DFT results

r2SCAN on HSE06 geometries predicts that phosphorus on the oxygen site in MgO in Fm-3m (charge +2, spin 1/2, about C2 symmetry, nucleus: Mg with 5 O at 1.93 to 2.18 Å and 1 P at 2.41 Å, 2.41 Å from the atom with the most spin, mean of 2 alike) (remark: this charge is never the stable one) has a quadrupole coupling eQVzz/h of ²⁵Mg of -4.62 MHz and a net spin on the atom (in its Voronoi cell) of 0.067 electrons.